First-principles data

G0W0@r²SCAN, with r²SCAN's spin-orbit correction predicts that Cs3Al2H3F6 (space group P63/m) (wavelength: 157, thickness: 1000, diameter: 30, bias: 2, gap: G0W0, bands: semilocal) has a theoretical band gap in the photodiode of 7.21 eV.

G0W0@r²SCAN, with r²SCAN's spin-orbit correction gives GaAl₂N₃ (space group Cmc2₁, orthorhombic) (wavelength: 213, thickness: 1000, diameter: 30, bias: 2, gap: G0W0, bands: semilocal) a theoretical band gap in the photodiode of 5.36 eV.